According to DD-PBE0 on HSE06 geometries, the La–Sn complex (LaHf–SnHf) in monoclinic HfO2 (charge 0, spin 1/2, about C1 symmetry, nucleus: La with 7 O at 2.23 to 2.48 Å, part of the defect, 4.45 Å from the atom with the most spin) has a Voronoi atomic spin population ρ of 0.015 electrons. At the HSE06 level, the Mg–P complex (MgSi–PSi) in 4H-SiC (4H polytype, charge 0, spin 1/2, on the quasi-cubic site of Si and the quasi-cubic site of Si, about C1 symmetry, nucleus: Si with 4 C at 1.85 to 1.89 Å, 1.85 Å from the atom with the most spin) shows a Voronoi atomic spin population ρ of 0.001 electrons, an atomic s spin population ρ_s (PAW sphere) of -0.003 electrons, a p-projected spin magnetization within the atom's PAW sphere of -0.008 electrons and a d contribution to the site's PAW-sphere spin magnetisation of 0.009 electrons.